Computed values

## hafnium titanium nitride (Hf2TiN2) (space group C2/m), substitutional O on the N site (ON) (next to 5 Hf and 1 Ti), 1 of 12 replaced
r²SCAN results
D(E) averaged from about 0.4 eV below to about 0.4 eV above EF: 0.412 states/eV per atom

## Pt2NiAl3 (space group P-4m2), Hg substituting for Al (site 1 of 3), 1 in 12
HSE03 results
D(E) averaged from about 0.4 eV below to about 0.4 eV above EF: 0.378 states/eV per atom

## AuCu2Zn intermetallic (space group Pmmm), substitutional Ag on the Cu site (AgCu), 1 of 16 replaced
SG4 results
D(E) averaged from about 0.4 eV below to about 0.4 eV above EF: 0.288 states/eV per atom

## Y6Co2Zn (space group Immm), Hf substituting for Y (13-fold site), 1 in 24
optB88-vdW results
D(E) averaged from about 0.4 eV below to about 0.4 eV above EF: 1.011 states/eV per atom

## SrRu2BGe2 (space group P4/mmm), neutral B vacancy (VB), 24 atoms per supercell
r²SCAN results
D(E) averaged from about 0.4 eV below to about 0.4 eV above EF: 0.285 states/eV per atom

## Y8PTe4Se3 (space group R-3m)
r²SCAN results
D(E) averaged from about 0.4 eV below to about 0.4 eV above EF: 0.394 states/eV per atom

## yttrium scandium gold germanide (YScAu2Ge2) (space group P3m1), substitutional Ag on the Au site (AgAu) (7-fold site), 1 of 8 replaced
r²SCAN results
remark: doubtful: the average over energy may be far from the value at the Fermi level itself, and can even change the other way
D(E) averaged from about 0.4 eV below to about 0.4 eV above EF: 0.374 states/eV per atom

## Cr16Si2Al9 (space group C2/m), close pair
HSE results
D(E) averaged from about 0.4 eV below to about 0.4 eV above EF: 0.425 states/eV per atom

## tantalum chromium phosphide (TaCrP) (space group P-62m)
optB88-vdW results
D(E) averaged from about 0.4 eV below to about 0.4 eV above EF: 0.731 states/eV per atom
spin polarisation in the vicinity of the Fermi level: 11.29 %
highest spin magnetic moment among all atomic sites: 0.183 μB

## Rh2Pt intermetallic (space group I4/mmm)
HSEsol results
D(E) averaged from about 0.4 eV below to about 0.4 eV above EF: 1.045 states/eV per atom

## UB2C (space group R-3m), substitutional N on the C site (NC), 1 of 6 replaced
HSE results
D(E) averaged from about 0.4 eV below to about 0.4 eV above EF: 0.260 states/eV per atom
spin polarisation in the vicinity of the Fermi level: 12.61 %
total spin moment per cell: 11.61 μB
highest spin magnetic moment among all atomic sites: 1.731 μB

## Co2NiCu3 intermetallic (space group P3m1)
vdW-DF-cx results
D(E) averaged from about 0.4 eV below to about 0.4 eV above EF: 0.933 states/eV per atom
highest spin magnetic moment among all atomic sites: 1.581 μB